Simulation summary

| formula | space group | system | method | remark | result |
|---|---|---|---|---|---|
| non-crystalline Al2O3 with 7.2 surface OH groups per square nanometer | - | MoCl5 adsorbed on a full inhibitor layer of bis(dimethylamino)dimethylsilane (bound by SiMe2(NMe2)2 + H* → SiC4H12N* + C2H7N; 1.8 per nm²), 1.11 nm² surface unit cell, gas-phase pressure of 10 Pa | transition-state theory on optB88-vdW//r2SCAN+rVV10 | not checked against measurements; it binds more strongly between the inhibitors; one patch of a glass that a learned potential made; the slab has a lower form; with estimated vibrations | log₁₀ of the equilibrium fractional surface coverage of the undissociated molecule at 400 °C, reactions excluded -7.3 |
| *AlH2I → *AlH2 + *I on the Al/Ir-terminated IrAl(110) facet | - | - | rev-vdW-DF2 | this method missed its lab check; a bond is so stretched that an adsorbate may be little more than its pieces; the barrier may be far too high, as the path may not begin at the reactant's lowest pose; the saddle is mainly another motion than the bond's breaking | activation barrier relative to the adsorbed reactant 0.68 eV |
| Cu-for-Ti substitution in amorphous Ru50Ti50 | - | site-averaged | PBEsol on r2SCAN geometries | the same calculation in r2SCAN missed its lab check; a learned potential made the glass; only 1 site gave a value; sites were chosen for an easy hop of the host's atom | activation energy of the vacancy hop relative to that of Ti itself (difference in barriers minus vacancy binding) -0.01 eV |
| benzotriazole adsorbed on TiN(111), with a full layer of O in the places of the next N | - | coverage 1.08 per nm², intact | vdW-DF2 | not checked against measurements; an idealized termination; a bond of the surface opens | adsorption energy, negative when adsorption is favourable -1.32 eV |
| β-Si3N4 (0001) surface with NH2 and NH densities of 6.0 and 6.0 nm⁻², respectively | - | reaction N-Hf(C5H5)(NMe2)2* + NH3 + NH3 → N-Hf(C5H5)(NH2)(NMe2)* + HNMe2 + NH3 (co-reactant's ligand exchange; following N-H* + HfCp(NMe2)3 → N-Hf(C5H5)(NMe2)2* + HNMe2; the grafted Hf is bonded to one NH of the surface), A = 1.50 nm² per surface cell | r2SCAN+rVV10 | - | distance between H and N at the transition state, the shorter of two bonds the reaction forms 1.11 Å; TS bond distance H-N, longer of the two bonds formed in the reaction 1.44 Å; TS distance between the Hf and N atoms that become bonded 2.29 Å; transition-state interatomic distance of the N–H bond broken in the reaction, smaller of two values 1.19 Å; TS bond length of the longer of the two N–H bonds that are cleaved 1.57 Å; d(Hf–N) at the TS (bond cleaved) 2.35 Å |
| Hf0.5Zr0.5O2 + 6.25 at.% Sn (cation basis), orthorhombic Pbca, antipolar | - | zero external stress, random alloy modelled by one Hf15Zr15Sn2O64 SQS | r2SCAN+rVV10 | - | average Bader charge of Sn 2.60 e; average Bader charge of Hf 2.73 e; average Bader charge of Zr 2.69 e; average Bader charge of O -1.35 e |
| dissociation of adsorbed SiF2I into adsorbed SiFI and F on Ni/Si-terminated NiSi(010) (b < a < c setting) | - | - | rev-vdW-DF2 | - | d_TS(Si-F), breaking bond 2.16 Å; magnitude of the TS imaginary frequency with the slab atoms held fixed 77 1/cm; transition-state net Bader charge of the adsorbate -0.54 e; ΔE_ZPE‡ for the forward reaction -0.04 eV |
| free-standing (001) slab of polar orthorhombic (Pca21) Hf0.5Zr0.5O2 with 6 cation layers | - | c-axis polarization, plane-by-plane Hf/Zr alternation, 1 extra Cl⁻ on the + surface and as many extra H⁺ on the − surface per 26 Å² cell | one-shot HSE06 on r2SCAN+rVV10 orbitals and geometries | not checked against measurements | surface energy σ (mean of both faces, relative to the crystal and free HCl at 0 K) 1.10 J/m²; energy with respect to the bulk monoclinic (P21/c) phase and isolated HCl at 0 K 369.7 meV per cation; E_rel of the parent crystal (reference: bulk monoclinic P21/c) 66.7 meV per cation |
| metallic rhodium | Fm-3m, no. 225 | interstitial F at the intrinsic stacking fault on (111) | RPBE on r2SCAN geometries | not checked against measurements | minimum segregation energy over the fault sites (E_seg < 0 when bound) -0.035 eV |
| Si(100)-(2×1), with one F on each dimer atom | - | etch step (*Si)2(*SiF)GeF → the surface without it + GeF2(g) (GeF2 leaving, with its neighbour's F; Ge in place of the reacting Si atom), 1.18 nm² cell | r2SCAN+rVV10 | not checked against measurements; for the first to leave a perfect terrace | reaction energy with the products still adsorbed 4.07 eV |
| amorphous oxide with a metal composition of In:Ga:Zn = 10:1:1 | - | O atom (bonded to 4 In; 2.27 Å from the defect) at interstitial H (charge -1; as a hydroxyl; nearest metals In at 2.4 Å, In at 2.5 Å, In at 2.5 Å, In at 2.6 Å and In at 3.1 Å) | r2SCAN meta-GGA | not checked against measurements; a learned potential made the glass; it may ionize in a larger cell; metals trap two of the electrons, and in HSE06 such forms are almost never as stable as charge +1; includes a lasting rearrangement of the glass; without the cell's charged background, about 0.2 eV higher per unit of positive charge; with the core hole its sign may differ | initial-state chemical shift of the O 1s binding energy from its mean in the defect-free film 0.30 eV; O 1s BE shift (initial state only, same atom, defective minus pristine) 0.17 eV |
| the gas-phase dissociative ionization e⁻ + SiF2ClBr → SiF2Cl⁺ + Br + 2 e⁻ | - | - | r2SCAN-D4//ωB97X-D3(BJ) | not checked against measurements | thermochemical threshold at 0 K 12.76 eV |
| LN | R3c, no. 161 | LiNbO3 structure, under uniaxial tensile stress along [10-11] | r2SCAN meta-GGA | not checked against measurements; approximate; only a few wavevectors were tested | critical true stress σ_c (elastic instability occurs first) 10.4 GPa; tensile engineering strain at first instability 9.0 % |
| amorphous oxide with a metal composition of In:Ga:Zn = 3:1:2 | - | Zn atom (neighbours O at 1.93, 1.96, 1.96 and 2.01 Å; nearest metal In at 2.98 Å; 2.66 Å from the defect) at interstitial H (charge 0; as H on metal; nearest metals In at 2.4 Å, Zn at 2.7 Å, Zn at 2.8 Å, Zn at 3.0 Å and In at 3.1 Å) | r2SCAN meta-GGA | a learned potential made the glass; the structure isn't a minimum in HSE06; this form is never the stable one in HSE06 | s-channel spin population in the atom's projector augmented-wave sphere -0.002 electrons; p component of the local spin magnetization in the PAW sphere -0.002 electrons; d spin density integrated over the atom's PAW sphere 0.003 electrons |
| ScAl(110) surface (CsCl prototype) with one nitrogen adatom per simulation cell | - | in-plane cell area 128 Å² | LAK + Boltzmann transport | the same calculation in r2SCAN missed its lab check on pure metals; the bare face reconstructs in this cell | complement of the specularity parameter, 1 - p (0 for specular scattering) 0.175; surface-scattering contribution to the resistivity–thickness product per surface, thick-film limit, averaged over current directions 6.72 μΩ cm nm; surface-scattering contribution to the resistivity–thickness product per surface, thick-film limit, current along [001] 7.47 μΩ cm nm; surface-scattering contribution to the resistivity–thickness product per surface, thick-film limit, current along [1-10] 5.98 μΩ cm nm; non-specular (diffuse) scattering cross section per defect 17.4 Å²; ρt (defective) − ρt (clean), scaled to an areal defect density of 1 nm⁻² 6.71 μΩ cm nm |
| *SiHF2 → *SiHF + *F over Ir(111) | - | - | harmonic transition-state theory on r2SCAN+rVV10//rev-vdW-DF2 | the same calculation in rev-vdW-DF2 missed its lab check on barriers | log10 k_fwd (s⁻¹) at 200 °C -0.9; log10 k_fwd (s⁻¹) at 300 °C 1.4; log10 k_fwd (s⁻¹) at 400 °C 3.0; 300 °C reverse rate constant per site at unit coverages, log10(k/s⁻¹) 10.2 |